At the DFT (r2SCAN) level, BaTaO3 in Pm-3m shows an average volume per atom of 13.7 Å3/atom.